Calculated properties

compound	space group	case	functional	remark	result
TaRu3RhAl3	Amm2	-	MACE-MPA-0 (machine-learned potential)	-	cell volume per atom 14.2 Å³/atom
AgTlTe	Pnma, no. 62	(001)-plane biaxial strain: +1.6%	DFT-r2SCAN	without LO-TO splitting	highest Γ-point phonon frequency 127 cm⁻¹
GaBNAs	P-6m2	+1% biaxial strain in the (0001) plane, other dimensions held	GW (G₀W₀@r2SCAN)	-	calculated direct gap Eg,dir 0.618 eV
ZrMoTe4	Pmmn, no. 59	-	DFT-r2SCAN	doubtful: it includes the strain energy of another functional's geometry	E_f -0.54 eV/atom
CdInPSe	R3m, no. 160	-	PET-MAD-S 1.6 (machine-learned potential)	-	G_VRH 22.67 GPa; Hill-averaged Young's modulus 60.04 GPa; elastic tensor component C11 92.65 GPa; elastic tensor component C12 41.02 GPa; elastic tensor component C13 35.16 GPa; elastic tensor component C33 104.4 GPa
Mo4Ir3Rh	I4/mmm, no. 139	-	DFT-PBEsol	-	E_f -0.29 eV/atom
Ga5AlPBi5	P3m1, no. 156	-	PET-OMat-S (machine-learned potential)	-	E_f 0.05 eV/atom
Cu2ZnPbSe4	I-4	at 2 GPa	DFT-HSE06	-	cell volume per atom 23.3 Å³/atom
Bi3SbS4Te2	Pm	-	HSE06+D3(BJ)	-	bulk modulus K 41 GPa
AlSeF	C2/m, no. 12	-	r2SCAN+D3(BJ)	-	E_f -2.09 eV/atom
ZnGa2SiN4	I-42m, no. 121	using the ZnGa2GeN4 cell parameters	DFT-PBEsol	-	static dielectric constant ε0 10.9
RhCuAg4	Pmmm, no. 47	-	DFT-PBEsol	-	crystal density 10.85 g/cc; mean nearest-neighbour (NN) spacing 2.739 Å; a 2.761 Å; cell parameter along the b axis 3.921 Å; cell length c 8.456 Å; ⟨d⟩ from the Cu site to its 12 NNs 2.764 Å
Ru3Zn	P-6m2, no. 187	-	HSE12	-	cell volume per atom 13.3 Å³/atom
Ba3In2O6	I4/mmm	+1% uniaxial strain along [110]	DFT-r2SCAN	-	static dielectric constant ε0 23.1
CuGeSbTe	R3m, no. 160	[0001], [11-20] shear strain component = +3.6%	DFT-r2SCAN	without LO-TO splitting	highest Γ-point phonon frequency 236 cm⁻¹
Al3AsSb2	P3m1, no. 156	-	DFT-HSE06	-	calculated band gap 1.10 eV